DFT results

Crystal & Space group & Case & Functional & Result \\
\hline
Ge7 Si3 & No. 160 & (11$\bar{2}$0) in-plane biaxial strain of +0.8% & r²SCAN & volume per atom 22.2 Å³/atom \\
Cr2MoIr6Zn3 & Cmmm & - & MACE-MPA-0 (machine-learned potential) & Hill-averaged shear modulus G$_H$ 113.5 GPa; VRH Young's modulus 296.4 GPa; highest Γ-point phonon frequency of the simulation cell 251.8 cm^-1; energy of mixing ΔE$_{mix}$ (reference states: MoIr$_2$Zn and CrIr$_2$Zn, both in space group P4/mmm) 13.71 meV/atom; Poisson's ratio (Hill) 0.306; v$_L$ (polycrystal) 5.149 km/s \\
Al3 Cu3 Hf3 Ir1 Ni2 & No. 44 & - & r²SCAN & volume per atom 14.5 Å³/atom \\
Ge1 Si4 Sn1 & No. 156 & - & rMS-RPBEl & volume per atom 23.0 Å³/atom \\
La1 Pd4 Zn1 & No. 216 & - & N12 & theoretical E$_{gap}$ 0.00 eV \\
Al1 O3 Ti1 & No. 148 & (0001) in-plane biaxial strain of -0.5% & r²SCAN+D3(BJ)-ATM & theoretical E$_{gap}$ 0.00 eV \\
At1 H2 Li1 Na2 & No. 139 & - & GGA-PBEsol & theoretical E$_{gap}$ 2.85 eV \\
In1 Ir1 Zn1 Zr1 & No. 216 & uniaxially strained by -1% along [110] & r²SCAN & near-Fermi-level density of states (DOS, window half-width ≈ 0.2 eV) 0.174 states/eV per atom; mean Fermi velocity ⟨v$_F$⟩ 2.650 10⁵ m/s; elastic strain energy 0.116 meV/atom; axial stress under uniaxial loading (tensile positive) -0.284 GPa \\
2H-YCuO$_2$ & - & (10$\bar{1}$0) plane strained biaxially by +1.6%, remaining dimensions unchanged & WC & elastic strain energy 7.574 meV/atom; average of the two in-plane principal stresses (tension taken as positive) 4.831 GPa \\
As3 B1 Ga1 In1 & No. 8 & - & r²SCAN & mean radius of the first coordination shell around the arsenic site 2.288 angstrom \\
Ge1 Ta1 V1 & No. 129 & - & GGA-PBEsol & ρλ product along [001] 13.81 10⁻¹⁶ Ω m² \\
Mo2 S8 Ta1 V1 & No. 25 & [010]–[100] shear strain: +3% & LDA & near-Fermi-level density of states (DOS, window half-width ≈ 0.4 eV) 0.533 states/eV per atom \\